Simulation summary

Task: estimate the LAK on r²SCAN geometries result for an O atom (bonded to 1 In and 2 Ga; to 2 In and 2 Ga without the defect; 2.92 Å from the defect) at an O vacancy holding two H (charge +2; as one H on metal and a hydroxyl; the missing O was bonded to 2 In and 2 Zn; nearest metals Zn at 1.9 Å, Zn at 2.0 Å, In at 2.3 Å, In at 2.7 Å and Ga at 3.5 Å) in low-density non-crystalline InGaZnO₄ (mass density 5.24 g/cm³) (remark: such values missed their lab check; a learned potential made the glass).
Answer: ¹⁷O QCC (C_Q) -2.23 MHz